With PET-OMat-S (machine-learned potential), we obtain for LaNi4In (Cmmm) a G_H of 50.04 GPa, an isotropic Young's modulus in the Voigt–Reuss–Hill (VRH) scheme of 131.4 GPa, a Poisson's ratio (Hill) of 0.313, an aggregate compressional wave velocity V_P of 4.678 km/s, a v_t (polycrystal) of 2.441 km/s and a Debye temperature from elastic constants of 322.0 K.

Calculations on Hg2Mn2STe3 (Pmmm, orthorhombic) with optB88-vdW (remark: doubtful: it includes the strain energy of another functional's geometry) yield a formation energy per atom of 0.00 eV atom⁻¹.

With PBEsol, we obtain for CoIr5Si3 (I-4m2) a formation energy per atom of -0.42 eV atom⁻¹.

With mBEEF, we obtain for Ag3AuSb4Te4 (P1) (Cm order) an electronic density of states near the Fermi level (within about 0.4 eV) of 0.290 states/eV per atom.

Calculations on SrScS2 (P4/mmm, tetragonal) with AM05 (remark: doubtful: it includes the strain energy of another functional's geometry) yield a relative energy E_rel (reference: R-3m ordering) of 157.8 meV/atom.

With r2SCAN+D3(BJ), we obtain for PbCd5Se4Te2 (P3m1, trigonal) a calculated lowest direct bandgap of 0.730 eV.

With PET-OMAD-S (machine-learned potential), we obtain for pyrite-type GeN2 (+1% isotropic strain within the (001) plane) an energy relative to the unstrained structure of 2.895 meV/atom and an average in-plane stress (σ_xx + σ_yy)/2 (tensile > 0) of 5.421 GPa.

With HSEsol, we obtain for ScV2B6 (P63/mmc) (remark: doubtful: it includes the strain energy of another functional's geometry) an energy relative to the P6/mmm ordering with 50% unlike pairs of -8.504 meV/atom.

Calculations on Ga4Al3N2As5 (Imm2, orthorhombic) with GFN1-xTB (tight binding) yield a cell volume per atom of 19.4 Å^3/atom.

With mBEEF, we obtain for Hg4SrAs2 (R-3m, rhombohedral) an electronic density of states near the Fermi level (within about 0.2 eV) of 0.274 states/eV per atom.

With HSE06, we obtain for LiRhSe2 (P-3m1, trigonal) (pressurized to 4 GPa) a calculated lowest direct bandgap of 1.416 eV.

Calculations on Mn5Co6Si (Immm) (+1.5% biaxial strain in the (001) plane) with r2SCAN yield a magnetic moment per atom of 1.75 Bohr magnetons per atom.